Calculated properties

According to HSE, Al2PN [P4/mmm] (remark: doubtful: the cell and its end members may not have kept one structure) has an excess enthalpy over a mechanical mixture of Fm-3m AlN and Fm-3m AlP of 663.9 meV atom⁻¹.